Within GW (G₀W₀@PBEsol), the lanthanum yttrium gallium oxide LaYGa2O6 (P4/mmm) (P = 12 GPa) is found to have a theoretical E_gap of 4.55 eV.
Within PBE, the lead zirconium tin oxide Pb2ZrSnO6 (Amm2) is found to have a theoretical E_gap of 2.32 eV.